According to hybrid DFT (HSE06), tetragonal Co2RuSi2 (I4/mmm) has a frequency of the lowest Γ-point optical mode (negative values denote imaginary frequencies) of -48.42 cm⁻¹.